Task: estimate the r²SCAN result for wurtzite-kesterite Ag₂ZnSiS₄ (remark: signs depend on the cell's orientation).
Answer: linear electro-optic coefficient r13 -0.54 pm/V, linear electro-optic coefficient r42 0.54 pm/V, linear electro-optic coefficient r51 -0.34 pm/V and linear electro-optic coefficient r33 0.32 pm/V